Crystal	Symmetry	Functional	Result
K2AcLaS4	P2/m	r2SCAN+D3(BJ)	formation energy -2.28 eV/atom
rhombohedral Y2PdTe (yttrium palladium telluride)	R-3m, rhombohedral	SevenNet-0 (machine-learned potential)	mean atomic volume 28.1 Å^3/atom